Calculated properties

| crystal | symmetry | theory | incompressibility [GPa] |
|---|---|---|---|
| BaBi12Pd4 | Im-3 | r2SCAN+rVV10 | 69 |
| Ca3CePt4 | Pm | r²SCAN | 75 |
| O3-CrNaO2 | - | r2SCAN+U | 137 |
| BaNiSi | P21/c | r²SCAN | 45 |